Computed values

Formula & Space group & Case & Functional & Remark & Result \\
\hline
magnesium oxide & Fm$\bar{3}$m & $\mathrm{Co_{Mg}}$, net magnetization 1 μB (q = +2), 0 μB (q = +1) & r2SCAN & the spin is unsure; a lower electronic state was found; such barriers missed their lab check, and real ones can be far lower & classical activation energy for hole capture at charge +1, from the CC diagram 0.18 eV; ΔE$_b$ for h⁺ capture (Marcus), initial charge state +1 0.17 eV \\
amorphous Al$_2$O$_3$ slab bearing 7.2 OH per square nanometer of surface & - & band of the Al-O stretch of OH bonded to Al (mixed with the motion of the slab's own bonds; bend of OH bonded to Al; the lower in wavenumber of 2 such; one mode per cell) at the reacting site before the step O-H* + HfCl4 → O-HfCl3* + HCl, computational cell 1.1 nm² in area & r²SCAN+rVV10 & not checked against measurements; one small patch, and a learned potential made the glass; other bonds also changed, which the equation doesn't show; less sure, as it couples to atoms that were held & IR intensity per cell with the field normal to the surface 6.9 km/mol \\